| Formula | Space group | Case | Theory | Remark | Result |
|---|---|---|---|---|---|
| C5Mo4SiW2 | P3m1 | neutral point defect W_Mo (site 4 of 4), 48-atom cell | r2SCAN | - | average nearest-neighbor outward relaxation at the defect site -0.005 angstrom; largest displacement of a host atom 0.006 angstrom |
| CN2VZr2 | P3m1 | neutral point defect Va_N (next to 6 Zr), 24-atom cell | rSCAN | doubtful | degree of spin polarisation around EF 13.38 %; total spin moment per cell 0.160 μB; maximum local spin moment 1.564 μB |
| In2GaP2As | P-3m1 | - | r2SCAN | - | cell volume per atom 20.1 Å³/atom |
| CuPd3Zn | Cmcm | neutral point defect V_Zn, 30-atom cell | PBEsol | - | density of states N(E) averaged over approximately EF ± 0.4 eV 0.744 states/eV per atom |